Calculated properties

Mg2STe (R3m), (11-20) surface, 8.5 Å film by DFT-PBEsol => theoretical min. direct gap 2.379 eV
barium molybdate (BaMoO4) (P21/m, no. 11), (100) facet, 13.8 Å thick layer by HISS+SOC => theoretical min. direct gap 6.512 eV; vs measured: bulk BaMoO4 (scheelite, I41/a): optical gap 4.5 eV (powder, ball-milled 5 h at 500 rpm, crystallite size 24 nm, UV-Vis absorption)
Sb4STe5 (C2/m), sheet, 1 layer by rSCAN => theoretical min. direct gap 0.899 eV
Ba2AuO2I(11-20) (R-3m, no. 166), 8.7 Å thick layer by DFT-HSE06 => theoretical min. direct gap 3.290 eV
Zn5Se2Te3 (Imm2), (100) surface, 8.3 Å film by DFT-HSE06 => theoretical min. direct gap 2.725 eV
barium nitride hydride (Ba2NH) (P-3m1, no. 164) by DFT-HSE06 => theoretical min. direct gap 2.440 eV
Cu2SnS3 (Cmc21), (110) surface, 11.4 Å film by DFT-HSE06 => theoretical min. direct gap 1.228 eV
KNaHg2Br6 (R-3, no. 148) by DFT (LDA) => theoretical min. direct gap 2.034 eV
CsRbHCl (R3m), (11-20) surface, 4.5 Å film by DFT-r2SCAN => theoretical min. direct gap 3.454 eV
RbKSe5 (Cm), (010) surface, 12.6 Å film by DFT-PBEsol => theoretical min. direct gap 0.738 eV
SrAuP (P-6m2), (11-20) surface, 6.4 Å film by DFT-HSE06 (remark: doubtful) => theoretical min. direct gap 0.230 eV
YScCS (R3m, no. 160) by DFT-HSE06 => theoretical min. direct gap 0.965 eV